Calculated properties

We ran r²SCANh on Li2AgFeF6 [No. 146] and found that its largest local moment is 4.07 μB, its μ_0M_s is 0.00 T and its energy change from FM to the most stable non-FM ordering is -1 meV per magnetic atom.
When ScCrB4 [No. 65] is calculated with GGA-PBE, the largest local moment is 0.80 μB, the μ_0M_s is 0.00 T, the absolute value of the spin polarization at E_F is 0.0 % and the energy change from FM to the most stable non-FM ordering is -36 meV per magnetic atom.
We ran r²SCAN+U on Co3MnO4 [Cmmm] and found that its largest local moment is 4.20 μB, its μ_0M_s is 0.00 T and its energy change from FM to the most stable non-FM ordering is -71 meV per magnetic atom.
When CrCl2 [P42/mnm] is calculated with r²SCAN+rVV10, the largest local moment is 3.39 μB, the μ_0M_s is 0.00 T and the energy change from FM to the most stable non-FM ordering is -6 meV per magnetic atom. Experimentally, CrCl2 (distorted rutile, Pnnm) has an ordered moment of 3.86 μB (for Cr).
When Li6NiCo2O6F3 [P21/c] is calculated with r²SCAN+U, the largest local moment is 0.97 μB, the μ_0M_s is 0.00 T and the energy change from FM to the most stable non-FM ordering is -5 meV per magnetic atom.
We ran r²SCAN+D4 on VO(OH)2 [No. 38] and found that its largest local moment is 0.69 μB, its μ_0M_s is 0.00 T and its energy change from FM to the most stable non-FM ordering is -12 meV per magnetic atom.
When TiAuAl [No. 194] is calculated with r²SCAN, the largest local moment is 0.84 μB, the μ_0M_s is 0.00 T, the absolute value of the spin polarization at E_F is 0.0 % and the energy change from FM to the most stable non-FM ordering is -15 meV per magnetic atom.
We ran r²SCAN+rVV10 on KNiC2 [No. 123] and found that its largest local moment is 0.98 μB, its μ_0M_s is 0.00 T and its energy change from FM to the most stable non-FM ordering is -20 meV per magnetic atom.
We ran r²SCAN on HfTaZn4 [F-43m] and found that its largest local moment is 0.66 μB, its μ_0M_s is 0.00 T, its absolute value of the spin polarization at E_F is 0.0 % and its energy change from FM to the most stable non-FM ordering is -40.1 meV per magnetic atom.
When Zr3Fe8In [No. 115] is calculated with r²SCAN, the largest local moment is 2.54 μB, the μ_0M_s is 1.00 T, the absolute value of the spin polarization at E_F is 7 % and the energy change from FM to the most stable non-FM ordering is 80 meV per magnetic atom.
When Zr4TiTc4 [No. 139] is calculated with r²SCAN (remark: the magnetic order is undecided), the largest local moment is 0.22 μB, the μ_0M_s is 0.00 T, the absolute value of the spin polarization at E_F is 0.0 % and the energy change from FM to the most stable non-FM ordering is -1.7 meV per magnetic atom.
We ran r²SCAN on Co4Cu3Be2Al3 [No. 123] and found that its largest local moment is 0.64 μB, its μ_0M_s is 0.00 T, its absolute value of the spin polarization at E_F is 0.0 % and its energy change from FM to the most stable non-FM ordering is -8 meV per magnetic atom.